trigonal LiZnCrF<sub>6</sub> (space group P-31c, No. 163)
functional: PBE+U
E<sub>f</sub>: -2.94 eV atom⁻¹

orthorhombic Al<sub>4</sub>P<sub>2</sub>AsSb (space group Pmm2, No. 25), at 6 GPa
functional: GGA-PBEsol
average volume per atom: 21.5 Å³ per atom